First-principles data

Formula & Space group & Case & Theory & Result \\
\hline
ordered Sn0.375Ge0.625 & Pmm2 & - & rVV10 & electronic DOS in a window of about ±0.4 eV centered on the Fermi energy 0.103 states/eV per atom \\
AlPd6Ba2B & C2/m & H_i^{0} defect, calculated in a cell of 30 atoms & HSEsol & electronic DOS in a window of about ±0.4 eV centered on the Fermi energy 0.301 states/eV per atom \\
GaAg3Mg4 & P4/mmm & In_Mg defect (8-fold site), on 1 of 16 sublattice sites & DFT-r2SCAN & lattice constant a 3.323 Å; unit-cell parameter c 13.22 Å; mean distance between the dopant and its 8 nearest neighbours 2.932 Å; atomic volume change ΔΩ/Ω_0 0.461 % \\
AgPdBaSb2 & Cmme & Sn_Sb defect (4-fold site), on 1 of 12 sublattice sites & DFT-PBEsol & electronic DOS in a window of about ±0.4 eV centered on the Fermi energy 0.364 states/eV per atom \\